Simulation summary

compound; space group; functional; result
In3TlS5; No. 12; r²SCAN; "per-atom electron population of the occupied S(3p) states 4.7; mean energy of the filled sulfur 3p states measured from the valence band edge -1.95 eV"
ZrPuF7; No. 4; r2SCAN+U; "per-atom electron population of the occupied F(2p) states 5.5; mean energy of the filled fluorine 2p states measured from the valence band edge -5.53 eV"
CsSb2S4; P-1; r2SCAN+rVV10; "per-atom electron population of the occupied Cs(5p) states 6.0; mean energy of the filled cesium 5p states measured from the valence band edge -8.01 eV; per-atom electron population of the occupied Sb(5s) states 1.8; mean energy of the filled antimony 5s states measured from the valence band edge -8.39 eV; per-atom electron population of the occupied Sb(5p) states 2.5; per-atom electron population of the occupied S(3p) states 4.6"
NaScV2O7; C2; r²SCAN; "per-atom electron population of the occupied Sc(3d) states 1.1; mean energy of the filled scandium 3d states measured from the valence band edge -2.44 eV; per-atom electron population of the occupied V(3d) states 2.9; mean energy of the filled vanadium 3d states measured from the valence band edge -2.93 eV; per-atom electron population of the occupied O(2p) states 4.8; mean energy of the filled oxygen 2p states measured from the valence band edge -1.83 eV"
VNb2Ta3; No. 12; r²SCAN; "per-atom electron population of the occupied Ta(5d) states 4.0; tantalum 5d band centre (filled states only, Fermi level at zero) -1.81 eV; per-atom electron population of the occupied Nb(4d) states 4.3; niobium 4d band centre (filled states only, Fermi level at zero) -1.76 eV; per-atom electron population of the occupied V(3d) states 3.8; vanadium 3d band centre (filled states only, Fermi level at zero) -1.53 eV"
RaKAsS4; No. 11; r2SCAN+rVV10; "per-atom electron population of the occupied K(3p) states 6.0; mean energy of the filled potassium 3p states measured from the valence band edge -12.89 eV; per-atom electron population of the occupied As(4s) states 1.4; mean energy of the filled arsenic 4s states measured from the valence band edge -12.81 eV; per-atom electron population of the occupied As(4p) states 2.8; per-atom electron population of the occupied S(3p) states 4.8"
Ga6Fe6Sc; No. 71; r²SCAN; "per-atom electron population of the occupied Sc(3d) states 2.0; scandium 3d band centre (filled states only, Fermi level at zero) -2.13 eV; per-atom electron population of the occupied Fe(3d) states 6.8; iron 3d band centre (filled states only, Fermi level at zero) -2.53 eV; per-atom electron population of the occupied Ga(4s) states 1.2; gallium 4s band centre (filled states only, Fermi level at zero) -6.72 eV"
CrLaO4; No. 14; r2SCAN+U; "per-atom electron population of the occupied O(2p) states 4.7; mean energy of the filled oxygen 2p states measured from the valence band edge -3.97 eV"